Calculated properties

aqueous species GeCl3⁻, trigonal-pyramidal shape, multiplicity 1 / ωB97M-V/SMD//B3LYP-D4 with no outer waters / Wiberg bond order from Ge to Cl: 0.74
(101)-oriented alpha-cristobalite SiO2 with a silanol number of 4.9 OH/nm2 (all single silanols), reaction Zn-O-H* + AlMe3 → Zn-O-AlMe2* + CH4 (next cycle's ligand exchange; following O-H* + ZnMe2 → O-ZnMe* + CH4 and then O-ZnMe* + H2O → O-Zn(OH)* + CH4; the grafted Zn is bonded to one O and one OH of the surface), computational cell spanning 1.63 nm^2 / r²SCAN+rVV10 (remark: charges from the smooth valence density) / Bader charge of the reacting O atom at the transition state: -1.37 e / Bader charge of the reacting H atom at the transition state: 0.48 e / Bader charge of the reacting Al atom at the transition state: 2.33 e / Bader charge of the reacting C atom at the transition state: -0.54 e
4H-silicon carbide (space group P6_3mc), Be_Si–Ti_Si center, 4H polytype, charge 0, spin 1, on the hexagonal site of Si and the quasi-cubic site of Si, about Cs symmetry, nucleus: C with 1 Be at 1.79 Å, 2 Si at 1.85 Å and 1 Ti at 2.01 Å, 3.03 Å from the atom with the most spin / hybrid DFT (HSE06) / isotropic ¹³C hyperfine coupling a: 20.7 MHz / axial ¹³C hyperfine coupling b (A∥ = a + 2b): 13.4 MHz / net spin on the atom (in its Voronoi cell): 0.300 electrons / net s spin on the atom (in its PAW sphere): 0.011 electrons / net p spin on the atom (in its PAW sphere): 0.167 electrons
amorphous Ga-Zn-O with Ga:Zn = 1:5, O atom (bonded to 4 Zn at 1.94 to 2.12 Å), quenched sample no. 6, free of defects / HSE06 on r²SCAN geometries (remark: such values missed their lab check; a learned potential made the glass; the sign means little, as η is near 1) / quadrupole coupling C_Q of ¹⁷O: 1.52 MHz
electron ionization of gaseous GeCl4(NH3) with neutral loss of GeCl4 to leave NH3⁺ and 2 free electrons / CCSD(T)//ωB97X-D3(BJ) (remark: not checked against measurements) / thermochemical threshold energy at 0 K: 10.24 eV
amorphous-phase Ga2O3, O atom (bonded to 3 Ga; 3.62 Å from the defect) at interstitial H (charge -1; as a hydroxyl; nearest metals Ga at 2.3 Å, Ga at 2.5 Å, Ga at 2.7 Å, Ga at 2.8 Å and Ga at 3.0 Å) / LAK on r²SCAN geometries (remark: such values missed their lab check; a learned potential made the glass; metals trap two of the electrons; includes a lasting rearrangement of the glass) / quadrupole coupling C_Q of ¹⁷O: 5.56 MHz
rhodium silicide (space group Pnma), vacancy-mediated titanium diffusion, Rh-substitutional, in a pair with V_Rh, axes chosen so that c > a > b / RPBE on r²SCAN geometries (remark: the same calculation in r2SCAN missed its lab check; an upper bound) / activation energy of diffusion at a fixed vacancy concentration: 2.46 eV
Hf diffusion in bulk Ir / DFT-PBEsol (remark: the same calculation in r2SCAN missed its lab check) / migration barrier of the pair of substitutional Hf and a vacancy on Ir sites: 2.78 eV
gaseous MoCl5(OH), name: pentachloro(hydroxo)molybdenum / binary-encounter-Bethe (BEB) theory on G0W0 levels//ωB97X-D3(BJ) (remark: not checked against measurements) / peak total electron-impact ionization cross section: 24.2 Å² / electron energy at the peak of the ionization cross section: 70 eV
Ti on W's site in free-standing monolayer WSe2 (2H) under 2% biaxial compression / rev-vdW-DF2 (remark: such values missed their lab check) / transition level above valence band (+1/0): -0.30 eV / transition level below conduction band (+1/0): 1.84 eV / transition level relative to the vacuum level (+1/0): -5.53 eV / transition level above valence band (0/-1): 0.55 eV / transition level below conduction band (0/-1): 1.00 eV / transition level relative to the vacuum level (0/-1): -4.69 eV
disilicon dinitride oxide (space group Cmc2_1), Al_Si–F_O center, lowest-energy configuration for each charge state / hybrid DFT (HSE06) (remark: the pair may not be bound; not checked against measurements) / lowest principal value of the elastic dipole (positive if it expands the crystal) (charge -2, Fermi level at the valence band top): 0.4 eV / middle principal value of the elastic dipole (positive if it expands the crystal) (charge -2, Fermi level at the valence band top): 9.1 eV / highest principal value of the elastic dipole (positive if it expands the crystal) (charge -2, Fermi level at the valence band top): 10.3 eV
isolated Al atom dissolved in sp²-bonded a-BN, charge state +1, EF at midgap, averaged over the lowest-energy site of each cell / PBEsol on r²SCAN geometries (remark: not checked against measurements; the glass is a bond-switching model; charge or spin leaves the guest in some cells; the glass settled further in some cells) / solution energy (against bulk Al): -2.50 eV / solution energy (against a free Al atom): -6.31 eV